Computed values

DFT-HSE06 run on intermetallic La₂Rh₂Zn (C2/c), (001)-oriented surface, thickness t = 3.8 Å (remark: doubtful: it includes the strain energy of another functional's geometry) finished: surface energy per unit area = 1.1 J/m2
MACE-MPA-0 (machine-learned potential) run on intermetallic Y₂ScGa₆ (P6/mmm), (10-10)-oriented surface, thickness t = 6.3 Å finished: surface energy per unit area = 1.1 J/m2